First-principles data

* Co1 Te2 Ti6 [P-62m]: DFT (r2SCAN) shear modulus of elasticity 69.4 GPa, Young's modulus of elasticity 177 GPa, Poisson's ratio σ 0.27, mass per unit volume 6.44 g/cm³, bulk modulus B 129 GPa, universal elastic anisotropy index 0.08
* Gd3AlVS7 [P63]: DFT (r2SCAN) shear modulus of elasticity 38.8 GPa, Young's modulus of elasticity 97.2 GPa, Poisson's ratio σ 0.25, mass per unit volume 5.11 g/cm³, bulk modulus B 65.2 GPa, universal elastic anisotropy index 0.14
* As1 Li1 Se2 [Cc]: DFT (r2SCAN) shear modulus of elasticity 15.4 GPa, Young's modulus of elasticity 37.6 GPa, Poisson's ratio σ 0.22, mass per unit volume 4.37 g/cm³, bulk modulus B 22.4 GPa, universal elastic anisotropy index 0.48
* Co1 Sn3 Y1 [I4mm]: DFT (r2SCAN) shear modulus of elasticity 16.8 GPa, Young's modulus of elasticity 46.9 GPa, Poisson's ratio σ 0.40, mass per unit volume 7.32 g/cm³, bulk modulus B 76.5 GPa, universal elastic anisotropy index 6.9
* Ti5Al2C2N [R-3m]: DFT (r2SCAN) shear modulus of elasticity 132 GPa, Young's modulus of elasticity 313 GPa, Poisson's ratio σ 0.19, mass per unit volume 4.28 g/cm³, bulk modulus B 166 GPa, universal elastic anisotropy index 0.03
* NbCoGa [P-62m]: DFT (r2SCAN) shear modulus of elasticity 99.4 GPa, Young's modulus of elasticity 254 GPa, Poisson's ratio σ 0.28, mass per unit volume 8.69 g/cm³, bulk modulus B 191 GPa, universal elastic anisotropy index 0.24
* Cu1 Ge2 O8 Y2 [Cm]: DFT (r2SCAN) shear modulus of elasticity 36.1 GPa, Young's modulus of elasticity 97.3 GPa, Poisson's ratio σ 0.35, mass per unit volume 5.52 g/cm³, bulk modulus B 92.5 GPa, universal elastic anisotropy index 10
* Ba1 Ge2 In2 [P-3m1]: DFT (r2SCAN) shear modulus of elasticity 27.4 GPa, Young's modulus of elasticity 68.7 GPa, Poisson's ratio σ 0.25, mass per unit volume 5.97 g/cm³, bulk modulus B 46.2 GPa, universal elastic anisotropy index 0.53